{"compound": "ZnAl2Se4 (100) [I-4]/ZnGeP2 (100) [I-42d] stack", "method": "r2SCAN+rVV10 with HSE06 band edges", "barrier height for holes going from ZnAl2Se4 to ZnGeP2 [eV]": -0.88, "barrier height for electrons going from ZnGeP2 to ZnAl2Se4 [eV]": 0.49}
{"compound": "ZnSnP2 (110) [I-42d]/Si3Ge (112) [P-4m2] [diamond structure (110)] stack, coincidence cell 3", "method": "hybrid DFT (HSE06)", "remark": "not checked against measurements", "barrier height for holes going from ZnSnP2 to Si3Ge [eV]": -0.43, "barrier height for electrons going from Si3Ge to ZnSnP2 [eV]": 0.45}
{"compound": "As2Te3 (001) [C2/m]/MnSe (100) [Fm-3m] stack", "method": "r2SCAN+rVV10 with HSE06 band edges", "barrier height for holes going from As2Te3 to MnSe [eV]": -0.04, "barrier height for electrons going from MnSe to As2Te3 [eV]": -1.57}
{"compound": "AgTcO4 (001) [I41/a]/BN (100) [F-43m] stack", "method": "r2SCAN+rVV10 with HSE06 band edges", "barrier height for holes going from AgTcO4 to BN [eV]": -0.59, "barrier height for electrons going from BN to AgTcO4 [eV]": -3.87}
{"compound": "HgI2 (001) [P42/nmc]/MgCO3 (10-14) [R-3c] stack", "method": "r2SCAN+rVV10 with HSE06 band edges", "barrier height for holes going from HgI2 to MgCO3 [eV]": 2.03, "barrier height for electrons going from MgCO3 to HgI2 [eV]": -3.36}
{"compound": "AlInAs2 (100) [P-4m2] [zincblende (110)]/AlGaAs2 (112) [P-4m2] [zincblende (110)] stack, coincidence cell 4", "method": "r2SCAN+rVV10 with HSE06 band edges", "remark": "not checked against measurements", "barrier height for holes going from AlInAs2 to AlGaAs2 [eV]": 0.14, "barrier height for electrons going from AlGaAs2 to AlInAs2 [eV]": -0.21}
{"compound": "Ga4GeO8 (20-1) [C2/m]/BaSi2O5 (100) [Pnma] stack", "method": "r2SCAN+rVV10 with HSE06 band edges", "barrier height for holes going from Ga4GeO8 to BaSi2O5 [eV]": -0.59, "barrier height for electrons going from BaSi2O5 to Ga4GeO8 [eV]": -3.03}
{"compound": "MgSb2O6 (100) [P42/mnm]/PbSe (100) [Fm-3m] stack", "method": "r2SCAN+rVV10 with HSE06 band edges", "barrier height for holes going from MgSb2O6 to PbSe [eV]": -3.36}
{"compound": "InAs (110) [F-43m]/ZnGa2O4 (110) [Fd-3m] stack", "method": "r2SCAN+rVV10 with HSE06 band edges", "barrier height for holes going from InAs to ZnGa2O4 [eV]": 2.95, "barrier height for electrons going from ZnGa2O4 to InAs [eV]": -1.18}
{"compound": "MnF2 (100) [P42/mnm]/Al2O3 (01-12) [R-3c] stack", "method": "r2SCAN+rVV10 with HSE06 band edges", "barrier height for holes going from MnF2 to Al2O3 [eV]": 1.82, "barrier height for electrons going from Al2O3 to MnF2 [eV]": -1.56}
{"compound": "R-3 Y6WO12(11-20) on Fm-3m K2O(111)", "method": "r2SCAN+rVV10 with HSE06 band edges", "barrier height for holes going from Y6WO12 to K2O [eV]": -1.68, "barrier height for electrons going from K2O to Y6WO12 [eV]": -0.48}
{"compound": "GeAsSe (001) [Pnna]/ZrO2 (100) [Pca21] stack", "method": "r2SCAN+rVV10 with HSE06 band edges", "barrier height for holes going from GeAsSe to ZrO2 [eV]": 1.71, "barrier height for electrons going from ZrO2 to GeAsSe [eV]": -1.51}
{"compound": "Fm-3m PbS(111) on C2/c Bi2Se3O10(100)", "method": "r2SCAN+rVV10 with HSE06 band edges", "barrier height for holes going from PbS to Bi2Se3O10 [eV]": 4.30}
{"compound": "Nb2O5 (001) [C2/c]/RuSi (110) [P213] stack", "method": "r2SCAN+rVV10 with HSE06 band edges", "barrier height for holes going from Nb2O5 to RuSi [eV]": -3.34, "barrier height for electrons going from RuSi to Nb2O5 [eV]": 0.07}
{"compound": "C2/c LaNbO4(010) on P-4m2 Si3Ge(112) [diamond structure (110)]", "method": "r2SCAN+rVV10 with HSE06 band edges", "barrier height for holes going from LaNbO4 to Si3Ge [eV]": -4.13, "barrier height for electrons going from Si3Ge to LaNbO4 [eV]": 0.31}
{"compound": "AlN (10-10) [P63mc]/Cu2CdSiS4 (110) [Pmn21] stack", "method": "r2SCAN+rVV10 with HSE06 band edges", "barrier height for holes going from AlN to Cu2CdSiS4 [eV]": -1.82, "barrier height for electrons going from Cu2CdSiS4 to AlN [eV]": 1.46}
{"compound": "HfO2 (001) [P42/nmc]/Ca2Si (001) [Pnma] stack", "method": "r2SCAN+rVV10 with HSE06 band edges", "barrier height for holes going from HfO2 to Ca2Si [eV]": -5.00, "barrier height for electrons going from Ca2Si to HfO2 [eV]": 0.62}
{"compound": "Fd-3m Ge(110) on F-43m CdS(110)", "method": "hybrid DFT (HSE06)", "barrier height for holes going from Ge to CdS [eV]": 1.83, "expt.": "the interface of Ge with CdS: valence band offset 1.73 eV (Ge's edge is the higher)"}
{"compound": "CuInTe2 (110) [I-42d]/InAs (110) [F-43m] stack", "method": "hybrid DFT (HSE06)", "barrier height for holes going from CuInTe2 to InAs [eV]": 0.28}
{"compound": "Cu2HgGeS4 (001) [I-42m]/GaAs (100) [F-43m] stack", "method": "r2SCAN+rVV10 with HSE06 band edges", "barrier height for holes going from Cu2HgGeS4 to GaAs [eV]": -1.12, "barrier height for electrons going from GaAs to Cu2HgGeS4 [eV]": -1.34}
{"compound": "InGaP2 (100) [P-4m2] [zincblende (110)]/CuGaSe2 (110) [I-42d] stack", "method": "r2SCAN+rVV10 with HSE06 band edges", "remark": "not checked against measurements", "barrier height for holes going from InGaP2 to CuGaSe2 [eV]": -0.05, "barrier height for electrons going from CuGaSe2 to InGaP2 [eV]": 0.37}
{"compound": "Cu3TaTe4 (100) [P-43m]/BaSnO3 (100) [Pm-3m] stack", "method": "r2SCAN+rVV10 with HSE06 band edges", "barrier height for holes going from Cu3TaTe4 to BaSnO3 [eV]": 1.23, "barrier height for electrons going from BaSnO3 to Cu3TaTe4 [eV]": 0.28}
{"compound": "InGa3N4 (010) [Cm] [wurtzite (11-20)]/Ag2SeO4 (001) [Fddd] stack", "method": "r2SCAN+rVV10 with HSE06 band edges", "barrier height for holes going from InGa3N4 to Ag2SeO4 [eV]": 0.56, "barrier height for electrons going from Ag2SeO4 to InGa3N4 [eV]": 0.71}
{"compound": "P2/c InNbO4(110) on F-43m ZnTe(110)", "method": "r2SCAN+rVV10 with HSE06 band edges", "barrier height for holes going from InNbO4 to ZnTe [eV]": -2.78, "barrier height for electrons going from ZnTe to InNbO4 [eV]": 0.05}
{"compound": "Pmc21 ScAlN2(010) [wurtzite (10-10)] on R-3c Al2O3(01-12)", "method": "r2SCAN+rVV10 with HSE06 band edges", "barrier height for holes going from ScAlN2 to Al2O3 [eV]": 1.92, "barrier height for electrons going from Al2O3 to ScAlN2 [eV]": -2.07}
{"compound": "F-43m CdTe(100) on P3121 Te(10-10)", "method": "r2SCAN+rVV10", "remark": "this method missed its lab check", "barrier height for holes going from CdTe to Te [eV]": -0.08, "barrier height for electrons going from Te to CdTe [eV]": 0.69, "expt.": "the interface of Te with CdTe: valence band offset 0.87 eV (Te's edge is the higher, film, 2 nm Te on 2.4 um CdTe, XPS/UPS core-level)"}
{"compound": "Pnnm Bi2O2S(110) on Fm-3m Cs2ZrCl6(111)", "method": "r2SCAN+rVV10 with HSE06 band edges", "barrier height for holes going from Bi2O2S to Cs2ZrCl6 [eV]": 2.42}
{"compound": "CuGaO2 (01-12) [R-3m]/RuP2 (101) [Pnnm] stack", "method": "r2SCAN+rVV10 with HSE06 band edges", "barrier height for holes going from CuGaO2 to RuP2 [eV]": -0.77, "barrier height for electrons going from RuP2 to CuGaO2 [eV]": 0.62}
{"compound": "NaBr (100) [Fm-3m]/Sm2O2S (01-11) [P-3m1] stack", "method": "r2SCAN+rVV10 with HSE06 band edges", "remark": "4f levels left out", "barrier height for holes going from NaBr to Sm2O2S [eV]": -1.19, "barrier height for electrons going from Sm2O2S to NaBr [eV]": 0.22}
{"compound": "B6As (0001) [R-3m]/SrN2O6 (111) [Pa-3] stack", "method": "r2SCAN+rVV10 with HSE06 band edges", "barrier height for holes going from B6As to SrN2O6 [eV]": 1.58, "barrier height for electrons going from SrN2O6 to B6As [eV]": -0.81}
{"compound": "MnTe (10-10) [P63/mmc]/ZrSiO4 (100) [I41/amd] stack", "method": "r2SCAN+rVV10 with HSE06 band edges", "barrier height for holes going from MnTe to ZrSiO4 [eV]": 4.37, "barrier height for electrons going from ZrSiO4 to MnTe [eV]": -1.05}
{"compound": "TiO2 (100) [P42/mnm]/FeSi (100) [P213] stack", "method": "r2SCAN+rVV10 with HSE06 band edges", "barrier height for holes going from TiO2 to FeSi [eV]": -2.37, "barrier height for electrons going from FeSi to TiO2 [eV]": -0.45}